DFT results

a free-standing (110) slab of monoclinic (P21/c) Hf0.5Zr0.5O2 with 8 cation layers (Hf/Zr in alternate layers, double-sided adsorption, 1 H2O per side, cell area 38 Å²) was studied in r2SCAN+rVV10 (remark: this method missed its lab check), where its surface energy σ (mean of both faces, relative to the crystal and free H2O at 0 K) equals 1.0 J/m2 and its average adsorption energy E_ads per H2O molecule, referenced to the clean slab (negative if favourable) equals -2.027 eV. a free-standing (-101) slab of monoclinic (P21/c) ZrO2 with 8 cation layers (adsorbate density 3 HF/35 Å² on each face) was studied in r2SCAN+rVV10 (remark: not checked against measurements), where its surface energy σ (mean of both faces, relative to the crystal and free HF at 0 K) equals -1.0 J/m2, its energy with respect to the bulk monoclinic (P21/c) phase and isolated HF at 0 K equals -264.0 meV per cation and its average adsorption energy E_ads per HF molecule, referenced to the clean slab (negative if favourable) equals -1.922 eV. Within optB88-vdW//rev-vdW-DF2, the NbSi2(10-10) surface (P6422) (outer planes as cut: Si2/Si/Nb2/Si at depths of 0.0/0.7/1.4/2.2 Å) (remark: not checked against measurements) is found to have a surface energy σ (at mid-range chemical potentials) of 2.0 J/m2. an isolated slab with 6 metal-atom layers built from bulk P42/nmc HfO2 in the (110) orientation (planes indexed in a 3.6 Å × 3.6 Å × 5.2 Å cell, 3 O → 2 N exchanges at a coverage of 1 per 26 Å² cell on each face) was studied in r2SCAN on r2SCAN+rVV10 geometries (remark: not checked against measurements; it may have no barrier to the lower form; only metastable), where its surface energy σ (mean of both faces, relative to the crystal and free NH3 and H2O at 0 K) equals 5.0 J/m2, its relative energy ΔE with the bulk m-phase (P21/c) and isolated NH3 and H2O at 0 K as reference states equals 1490.0 meV per cation and its size of the vacuum-level shift from one face to the other equals 0.00 eV. Within r2SCAN+rVV10, an unsupported MgO(100) film (NaCl structure, Fm-3m, 8 cation layers) ((2×2) cell, NH-for-O substitution at a coverage of 2 per 35 Å² on each side) (remark: not checked against measurements) is found to have a surface energy σ (mean of both faces, relative to the crystal and free NH3 and H2O at 0 K) of 2.9 J/m2, an energy relative to the bulk rock salt (Fm-3m) phase and free NH3 and H2O at 0 K of 396.2 meV per cation and a total-energy change per substitution of NH for O on the bare film, with uptake of NH3 and release of H2O (negative when energetically favoured) of 1.765 eV. Within DFT (PBEsol), the Rh(701) surface (Fm-3m) (non-reconstructed, misoriented from the (100) plane) (remark: not checked against measurements) is found to have a surface energy σ of 3.0 J/m2. the Al3V(103) surface (I4/mmm) (outer planes as cut: Al/Al/Al/V at depths of 0.0/0.6/1.1/1.7 Å, axes: 3.8 × 3.8 × 8.3 Å) was studied in r2SCAN+rVV10//rev-vdW-DF2 (remark: not checked against measurements), where its surface energy σ (at mid-range chemical potentials) equals 2.0 J/m2. The (11-21) surface of Ni2Al3 (P-3m1) (outer planes as cut: Al/Ni/Al/Ni at depths of 0.0/0.4/0.7/0.9 Å, axes: 4.0 × 4.0 × 4.9 Å) was studied in r2SCAN+rVV10//rev-vdW-DF2 (remark: not checked against measurements), where its surface energy σ equals 2.5 J/m2. Within rev-vdW-DF2, the (111) surface of CuAl (C2/m) (outer planes as cut: Cu2/Al/Al/Cu at depths of 0.0/0.3/0.4/1.1 Å, axes: 12.1 × 4.1 × 6.9 Å) (remark: not checked against measurements) is found to have a surface energy σ (at mid-range chemical potentials) of 1.8 J/m2, a surface energy σ (Al-poor limit) of 1.8 J/m2 and a surface energy σ (Al-rich limit) of 1.8 J/m2. The (310) surface of CoSi (P213) (outer planes as cut: Co/Si/Co/Co at depths of 0.0/0.3/0.4/0.5 Å) was studied in r2SCAN+rVV10//rev-vdW-DF2 (remark: not checked against measurements), where its surface energy σ (at mid-range chemical potentials) equals 2.8 J/m2. Within RPBE//rev-vdW-DF2, the (100) surface of Ni2Si (Pnma) (outer planes as cut: Ni/Ni/Ni/Si at depths of 0.0/0.4/1.1/1.3 Å, axes: 5.0 × 3.7 × 7.0 Å) (remark: not checked against measurements) is found to have a surface energy σ (at mid-range chemical potentials) of 1.8 J/m2. free-standing wz-GaN(11-20) (bulk space group P6_3mc, thickness of 5 cation layers) (nothing adsorbed on either face) was studied in LDA on r2SCAN+rVV10 geometries (remark: not checked against measurements), where its surface energy σ (mean of both faces) equals 2.1 J/m2, its total energy with respect to the bulk wurtzite structure (space group P63mc) equals 732.9 meV per cation and its size of the vacuum-level shift from one face to the other equals 0.00 eV. the W(110) surface (Im-3m) (assuming the surface does not reconstruct) was studied in LDA on rescaled PBEsol geometries (remark: not checked against measurements), where its surface energy σ equals 3.6 J/m2. In the lab, W (Im-3m) shows a mean surface energy of 2.9 J/m² (crystal-vapor). a free-standing (01-11) film of 6 cation layers cut from hexagonal (P-3m1) La2O3 (indexed on a 3.9 × 3.9 × 6.1 Å cell, 2×1 cell, with 1 × (O replaced by 2 F) on each face per 55 Å² cell) was studied in PBEsol on r2SCAN+rVV10 geometries (remark: not checked against measurements), where its surface energy σ (mean of both faces, relative to the crystal and free HF and H2O at 0 K) equals -0.1 J/m2, its energy relative to the bulk hexagonal (P-3m1) phase and free HF and H2O at 0 K equals -42.5 meV per cation, its total-energy change per oxygen atom of the bare film replaced by 2 F, with uptake of HF and release of H2O (exothermic if negative) equals -2.970 eV and its size of the vacuum-level shift from one face to the other equals 0.00 eV. Within DFT (PBEsol), the Ru(10-12) surface (P63/mmc) (unreconstructed stepped surface, (10-11) terraces with closely spaced top two planes, edge termination second lowest in PBEsol energy, with 7-fold coordinated Ru as its least coordinated atom) (remark: not checked against measurements) is found to have a surface energy σ of 3.6 J/m2. the Pd2Si(20-21) surface (P-62m) (outer planes as cut: Pd/Pd/Si/Pd at depths of 0.0/0.6/0.7/1.0 Å) was studied in RPBE//rev-vdW-DF2 (remark: not checked against measurements), where its surface energy σ (at mid-range chemical potentials) equals 1.2 J/m2. a free-standing SnO2(100) thin film (rutile, P42/mnm, 6 cation layers) (nothing adsorbed on either face) was studied in r2SCAN+rVV10 (remark: not checked against measurements), where its surface energy σ (mean of both faces) equals 1.7 J/m2, its E − E_bulk(rutile, P42/mnm) equals 531.7 meV per cation and its size of the vacuum-level shift from one face to the other equals 0.00 eV. the PtSi(111) surface (Pnma) (outer planes as cut: Pt/Si/Si/Pt at depths of 0.0/0.1/0.2/0.3 Å, axes: 5.7 × 3.6 × 6.0 Å) was studied in RPBE//rev-vdW-DF2 (remark: not checked against measurements), where its surface energy σ equals 1.1 J/m2. a freestanding anatase (I41/amd) TiO2 (100) slab with 3 cation layers (nothing adsorbed on either face) was studied in HSE06 on r2SCAN+rVV10 geometries (remark: not checked against measurements; it may have no barrier to the lower form; only metastable), where its surface energy σ (mean of both faces) equals 0.8 J/m2 and its size of the vacuum-level shift from one face to the other equals 0.00 eV. The (101) surface of Al3Ta (I4/mmm) (outer planes as cut: Al/Ta/Al/Al at depths of 0.0/0.9/1.8/2.6 Å, axes: 3.8 × 3.8 × 8.6 Å) was studied in optB88-vdW//rev-vdW-DF2 (remark: not checked against measurements), where its surface energy σ (at mid-range chemical potentials) equals 2.4 J/m2. Within r2SCAN+rVV10, an unsupported ZnO(110) film (NaCl structure, Fm-3m, 7 cation layers) (nothing adsorbed on either face) (remark: not checked against measurements; it may have no barrier to the lower form; only metastable) is found to have a surface energy σ (mean of both faces) of 2.0 J/m2, a total energy with respect to the bulk wurtzite structure (space group P63mc) of 611.9 meV per cation, an excess energy over the most stable geometry identified for the same slab of 7 meV per cation and a size of the vacuum-level shift from one face to the other of 0.00 eV. The (100) surface of NbAl3 (I4/mmm) (axes: 3.8 × 3.8 × 8.6 Å) was studied in RPBE//rev-vdW-DF2 (remark: not checked against measurements), where its surface energy σ equals 1.9 J/m2. free-standing wz-AlN(0001) (bulk space group P6_3mc, thickness of 3 cation layers) (3 H⁺ on the negative surface balanced by as many OH⁻ on the positive surface, adsorbed in a 33 Å² (2×2) cell) was studied in r2SCAN+rVV10 (remark: not checked against measurements), where its surface energy σ (mean of both faces, relative to the crystal and free H2O at 0 K) equals -0.1 J/m2 and its energy above the bulk hexagonal wurtzite phase (P63mc) plus free H2O at 0 K equals -27.3 meV per cation. Within rev-vdW-DF2, the NiSi(101) surface (Pnma) (outer planes as cut: Si/Ni/Ni/Ni2 at depths of 0.0/0.1/0.2/1.6 Å, axes: 5.2 × 3.4 × 5.6 Å) (remark: not checked against measurements) is found to have a surface energy σ (at mid-range chemical potentials) of 2.4 J/m2, a surface energy σ (Si-poor limit) of 2.3 J/m2 and a surface energy σ (Si-rich limit) of 2.5 J/m2. The (210) surface of WSi2 (C11b structure, unreconstructed, vicinal to (110)) was studied in LDA on rescaled PBEsol geometries (remark: not checked against measurements), where its surface energy σ equals 2.8 J/m2. the ScSi(010) surface (Cmcm) (outer planes as cut: Sc/Sc/Si/Si at depths of 0.0/2.2/2.8/4.4 Å, axes: 4.0 × 9.9 × 3.7 Å) was studied in RPBE//rev-vdW-DF2 (remark: not checked against measurements), where its surface energy σ (at mid-range chemical potentials) equals 2.5 J/m2. The (650) surface of Ag (Fm-3m) (unreconstructed, vicinal to (110)) was studied in r2SCAN+rVV10 on rescaled PBEsol geometries (remark: not checked against measurements), where its surface energy σ equals 1.4 J/m2. In experiments on Ag (Fm-3m), the mean surface energy is 1.14 J/m². Within r2SCAN+rVV10, an unsupported slab model of β-Ga2O3(100) built from 3 cation layers of the C2/m crystal (Miller indices referred to a 12.2 × 3.0 × 5.8 Å cell, clean surface) (remark: not checked against measurements) is found to have a surface energy σ (mean of both faces) of 1.2 J/m2, an energy relative to the bulk β (C2/m) phase of 429.0 meV per cation and a size of the vacuum-level shift from one face to the other of 2.05 eV.